Computed values

Within r2SCAN ΔSCF on r2SCAN+rVV10 geometries, an F atom (bonded to Si of the surface; F-surface Si 1.58 Å) of reacted SF6 (split into F2S (on N) and 4 × F (on Si)) on adsorbate-free β-Si3N4(0001) (coverage 0.67 per nm²) (remark: not checked against measurements; the surface is metastable, as it has a lower form; other products may be lower) is found to have a F 1s XPS chemical shift referenced to the F atom bonded to S in the free SF6 molecule of -3.62 eV, an initial-state term of ΔE_B(F 1s) relative to F attached to S in SF6 gas of -2.20 eV and a F 1s core-level shift minus its initial-state part, relative to F bonded to S in gas-phase SF6 of -1.42 eV.
Within r2SCAN ΔSCF on r2SCAN+rVV10 geometries, an F atom (in F4H3N2W; bonded to W; accepting an H bond from O; one of 3 alike) of the adsorbed product of the step O-WF5* + N2H4 → O-WF4(NHNH2)* + HF (earlier: WF6 binds at O-H and loses F as HF) on α-cristobalite SiO2(101) with 4.9 single silanols per nm² (coverage 0.61 per nm²) (remark: not checked against measurements; the product may have lower forms) is found to have a F 1s XPS chemical shift referenced to the F atom bonded to W in the free WF6 molecule of -2.49 eV, an initial-state term of ΔE_B(F 1s) relative to F attached to W in WF6 gas of -1.71 eV and a F 1s core-level shift minus its initial-state part, relative to F bonded to W in gas-phase WF6 of -0.78 eV.
An F atom (in F4W; bonded to W; one of 2 alike) of the adsorbed product of the step WF5* → WF4* + F* (earlier: WF6 dissociates at its bond to F) on bare α-Al2O3 (0001) substrate (coverage 0.73 per nm²) was studied in r2SCAN ΔSCF on r2SCAN+rVV10 geometries (remark: not checked against measurements; the product may have lower forms; less sure, as electrons probably drifted into a level that the hole pulls down), where its F 1s XPS chemical shift referenced to the F atom bonded to W in the free WF6 molecule equals -3.03 eV and its F 1s core-level shift minus its initial-state part, relative to F bonded to W in gas-phase WF6 equals -1.45 eV.
Within r2SCAN ΔSCF on r2SCAN+rVV10 geometries, an F atom (in C5HF6O2; bonded to C, and to Y of the surface) of reacted hexafluoroacetylacetone (enol) (split into C5HF6O2 (on Y) and H (on O)) on C-type (bixbyite) Y2O3(111) without adsorbates (coverage 0.52 per nm²) (remark: not checked against measurements; other products may be lower) is found to have a ΔE_B(F 1s) vs. F bonded to C in gas-phase Hhfac, mean of 3 alike atoms of -0.81 eV, an initial-state part of the F 1s shift (relative to F bonded to C in gaseous Hhfac, a mean over 3 such atoms) of 0.56 eV and a final-state (screening) part of the F 1s shift (relative to F bonded to C in gaseous Hhfac, a mean over 3 such atoms) of -1.37 eV.
Within PBEsol ΔSCF on r2SCAN+rVV10 geometries, an F atom (bonded to C, and to Hf of the surface) of intact adsorbed hexafluoroacetylacetone (enol) on bare (001) surface of monoclinic HfO2 (coverage 0.95 per nm²) (remark: not checked against measurements; the surface is metastable, as it has a lower form; at best metastable, as a reacted form is lower; a bond of the surface opens) is found to have a ΔE_B(F 1s) vs. F bonded to C in gas-phase Hhfac, mean of 3 alike atoms of -0.70 eV.
An F atom (bonded to Ta; F-Ta 1.88 Å; one of 3 alike) of intact adsorbed TaF5 on p(2×2) asymmetric-dimer reconstruction of clean Si(100) (coverage 0.85 per nm²) was studied in HSE06 ΔSCF on r2SCAN+rVV10 geometries (remark: not checked against measurements; partly dissociated, with a bond stretched by over 18%; less sure, as electrons probably drifted into a level that the hole pulls down), where its F 1s BE shift from the 5-atom average of F bonded to Ta in gas-phase TaF5 equals -2.60 eV.